compound  space group  case  theory  remark  result
K3 Pa1 S6 Sn2  C2/m, no. 12  point defect $\mathrm{V_{S}}$, Wyckoff site 4i, x = 0.26, y = 0, z = 0.71  r2SCAN+rVV10 with HSE06 band edges  further charges may be stable  unpaired electrons (charge +2) 0.00; unpaired electrons (charge +1) 1
aluminum nitride  F-43m, no. 216  point defect $\mathrm{Si_{N}}$  r2SCAN with HSE06 band edges  further charges may be stable  unpaired electrons (charge +3) 0.00; unpaired electrons (charge +2) 3; unpaired electrons (charge +1) 2; unpaired electrons (charge 0) 1; unpaired electrons (charge -1) 0.00
ordered W$_{0.5}$Mo$_{0.5}$S$_2$  Amm2, no. 38  point defect $\mathrm{Ni_{W}}$  r2SCAN+rVV10 with HSE06 band edges  -  unpaired electrons (charge +1) 1; unpaired electrons (charge 0) 2; unpaired electrons (charge -1) 1; unpaired electrons (charge -2) 0.00
CsAgCl2  Cmcm  O on Cl's site, site 4c at 0 0.72 0.25  r2SCAN+rVV10 with HSE06 band edges  further charges may be stable  unpaired electrons (charge 0) 1; unpaired electrons (charge -1) 0.00
ordered In$_{0.5}$Al$_{0.5}$P  P-4m2, no. 115  point defect $\mathrm{V_{Al}}$  r2SCAN with HSE06 band edges  -  unpaired electrons (charge +3) 0.00; unpaired electrons (charge +1) 0.00; unpaired electrons (charge -2) 1; unpaired electrons (charge -3) 0.00
Ca5 O6 Zn1  C2/m, no. 12  point defect $\mathrm{Zn_{Ca}}$, Wyckoff position 4g (0, 0.34, 0)  r2SCAN with HSE06 band edges  further charges may be stable  unpaired electrons (charge +1) 1; unpaired electrons (charge 0) 0.00
O14 Pb5 Ti5  P1, no. 1  point defect $\mathrm{F_{O}}$, 1a site at (0.42, 0.78, 0.89)  r2SCAN with HSE06 band edges  further charges may be stable  unpaired electrons (charge +1) 0.00; unpaired electrons (charge 0) 1
Cu2 Ga1 O4 Sc1  P-3m1, no. 164  point defect $\mathrm{V_{O}}$, 2d site at (1/3, 2/3, 0.42)  r2SCAN with HSE06 band edges  further charges may be stable  unpaired electrons (charge +2) 0.00; unpaired electrons (charge +1) 1; unpaired electrons (charge 0) 0.00
bismuth oxide iodate  Pca2$_1$, no. 29  point defect $\mathrm{C_{O}}$, 4a site at (0.15, 0.7, 0.23)  r2SCAN+rVV10 with HSE06 band edges  further charges may be stable  unpaired electrons (charge +4) 0.00; unpaired electrons (charge +2) 0.00; unpaired electrons (charge -1) 1; unpaired electrons (charge -2) 0.00
Cu3Ga3SiSe8  P-4  N on Se's site, site 4h at 0.25 0.25 0.39  r2SCAN with HSE06 band edges  further charges may be stable  unpaired electrons (charge 0) 1; unpaired electrons (charge -1) 0.00
rubidium lithium molybdate  Cc, no. 9  point defect $\mathrm{Rb_{i}}$  r2SCAN with HSE06 band edges  further charges may be stable  unpaired electrons (charge +1) 0.00; unpaired electrons (charge 0) 1
SrLaSbTe  R3m  Te vacancy  r2SCAN+rVV10 with HSE06 band edges  further charges may be stable  unpaired electrons (charge +2) 0.00; unpaired electrons (charge +1) 1
Cu2S  P43212  Br on S's site  r2SCAN with HSE06 band edges  -  unpaired electrons (charge +1) 0.00; unpaired electrons (charge 0) 1
Be1 Mg1 S2  I-42d, no. 122  point defect $\mathrm{Mg_{i}}$  r2SCAN with HSE06 band edges  further charges may be stable  unpaired electrons (charge +2) 0.00; unpaired electrons (charge +1) 1
Be2 N3 P1  Cmc2$_1$, no. 36  point defect $\mathrm{Mn_{Be}}$  r2SCAN with HSE06 band edges  -  unpaired electrons (charge +3) 2; unpaired electrons (charge +2) 3; unpaired electrons (charge +1) 4; unpaired electrons (charge 0) 5; unpaired electrons (charge -1) 4; unpaired electrons (charge -2) 3
molybdenum dinitride  P6$_3$/mmc, no. 194  point defect $\mathrm{O_{N}}$  r2SCAN with HSE06 band edges  -  unpaired electrons (charge +1) 0.00; unpaired electrons (charge 0) 1; unpaired electrons (charge -1) 0.00
potassium disilicate  Cc, no. 9  point defect $\mathrm{B_{Si}}$, 4a site at (0.34, 0.48, 0.64)  r2SCAN with HSE06 band edges  -  unpaired electrons (charge +1) 0.00; unpaired electrons (charge 0) 1; unpaired electrons (charge -1) 0.00
beta-silicon nitride  -  point defect $\mathrm{Pd_{Si}}$  r2SCAN with HSE06 band edges  -  unpaired electrons (charge +1) 1; unpaired electrons (charge -1) 1; unpaired electrons (charge -3) 1; unpaired electrons (charge -4) 0.00
Ba2 N3 V1  Cmce, no. 64  point defect $\mathrm{Mo_{V}}$  r2SCAN with HSE06 band edges  further charges may be stable  unpaired electrons (charge +1) 0.00; unpaired electrons (charge 0) 1
Ba2GeTe2Se2  P21/m  Ba vacancy, site 2e at 0.23 0.25 0.56  r2SCAN+rVV10 with HSE06 band edges  -  unpaired electrons (charge 0) 0.00; unpaired electrons (charge -1) 1; unpaired electrons (charge -2) 0.00
Ag1 Ga1 Hg2 S4  I-42m, no. 121  point defect $\mathrm{Mg_{Ga}}$  r2SCAN with HSE06 band edges  -  unpaired electrons (charge +1) 0.00; unpaired electrons (charge 0) 1; unpaired electrons (charge -1) 0.00
ordered BeTe$_{0.75}$Se$_{0.25}$  P-4m2, no. 115  point defect $\mathrm{V_{Be}}$, Wyckoff position 2g (0, 0.5, 0.61)  r2SCAN with HSE06 band edges  further charges may be stable  unpaired electrons (charge -1) 1; unpaired electrons (charge -2) 0.00
BeZnSn2As4  I-4  As vacancy  r2SCAN with HSE06 band edges  -  unpaired electrons (charge +1) 0.00; unpaired electrons (charge 0) 1; unpaired electrons (charge -1) 0.00
tungsten sulfoselenide  P-6m2, no. 187  point defect $\mathrm{N_{Se}}$  r2SCAN+rVV10 with HSE06 band edges  -  unpaired electrons (charge 0) 1; unpaired electrons (charge -1) 0.00
Sr3GeO  Pnma  O on Ge's site  r2SCAN+rVV10 with HSE06 band edges  further charges may be stable  unpaired electrons (charge +1) 1; unpaired electrons (charge 0) 0.00
N2 Pt1 S2  C2/m, no. 12  point defect $\mathrm{O_{N}}$  r2SCAN+rVV10 with HSE06 band edges  -  unpaired electrons (charge +1) 0.00; unpaired electrons (charge 0) 1
wurtzite GaP  P63mc  O on P's site  r2SCAN with HSE06 band edges  -  unpaired electrons (charge +1) 0.00; unpaired electrons (charge 0) 1; unpaired electrons (charge -1) 0.00
chalcopyrite Ga2AsP  I-42d  Ga vacancy  r2SCAN with HSE06 band edges  further charges may be stable  unpaired electrons (charge +1) 0.00; unpaired electrons (charge -1) 2; unpaired electrons (charge -2) 1; unpaired electrons (charge -3) 0.00
LiGaSi$_2$O$_6$ clinopyroxene  C2/c, no. 15  point defect $\mathrm{Ga_{Si}}$  r2SCAN with HSE06 band edges  The perfect crystal gains by a distortion that a defect or a carrier set off in another calculation, so it is probably unstable at 0 K, and these numbers are for the undistorted form  unpaired electrons (charge +2) 1; unpaired electrons (charge +1) 0.00; unpaired electrons (charge 0) 1; unpaired electrons (charge -1) 0.00
ordered SiSe$_{0.5}$S$_{1.5}$  Cm, no. 8  point defect $\mathrm{F_{Se}}$  r2SCAN+rVV10 with HSE06 band edges  -  unpaired electrons (charge +1) 0.00; unpaired electrons (charge 0) 1; unpaired electrons (charge -1) 0.00
Se4 Te2 W3  P-6m2, no. 187  point defect $\mathrm{Te_{W}}$, 1a site at (0, 0, 0)  r2SCAN+rVV10 with HSE06 band edges  further charges may be stable  unpaired electrons (charge -1) 1
Mg3 Nb2 O8  Cmce, no. 64  point defect $\mathrm{Nb_{i}}$  r2SCAN with HSE06 band edges  -  unpaired electrons (charge -1) 0.00; unpaired electrons (charge -2) 1; unpaired electrons (charge -3) 0.00